DFT results

NiCo2VSi5 [Imm2, #44] was studied in DFT-r2SCAN, where its cell volume per atom equals 12.8 Å³ per atom.